Within r2SCAN+rVV10, an antipolar Pbca HfO₂ (001) slab in vacuum (6 cation layers) (indexed in a 10.0 × 5.2 × 5.0 Å basis, double-sided H₂O adsorption, 5 per side per 52 Å² cell) (remark: not checked against measurements) is found to have an average Bader charge on the cations of cation plane 1, counting inwards from the surface (mean of the two sides) of 2.65 e, an average Bader charge on the cations of cation plane 2, counting inwards from the surface (mean of the two sides) of 2.66 e and an average Bader charge on the cations of cation plane 3, counting inwards from the surface (mean of the two sides) of 2.66 e.
a free-standing (-101) film of 8 cation layers cut from monoclinic (P21/c) ZrO2 (with 2 × (O replaced by 2 F) on each face per 35 Å² cell) was studied in r2SCAN+rVV10 (remark: not checked against measurements), where its average Bader charge on the cations of cation plane 1, counting inwards from the surface (mean of the two sides) equals 2.71 e, its average Bader charge on the cations of cation plane 2, counting inwards from the surface (mean of the two sides) equals 2.70 e, its average Bader charge on the cations of cation plane 3, counting inwards from the surface (mean of the two sides) equals 2.67 e and its average Bader charge on the cations of cation plane 4, counting inwards from the surface (mean of the two sides) equals 2.68 e.
Within r2SCAN+rVV10, a free-standing Hf₀.₅Zr₀.₅O₂ slab (parent phase: polar orthorhombic Pca21, orientation: (111), cation layers: 5) (polar axis c, Hf and Zr in alternate planes, at +3% biaxial strain, with 1 × (OH⁻ added on the positive face and H⁺ added on the negative face) per 48 Å² cell) (remark: not checked against measurements) is found to have a mean cation Bader charge Q_B in cation layer 1 from the positively polarised surface of 2.64 e, a mean cation Bader charge Q_B in cation layer 2 from the positively polarised surface of 2.67 e, a mean cation Bader charge Q_B in cation layer 3 from the positively polarised surface of 2.68 e, a mean cation Bader charge Q_B in cation layer 4 from the positively polarised surface of 2.68 e and a mean cation Bader charge Q_B in cation layer 5 from the positively polarised surface of 2.65 e.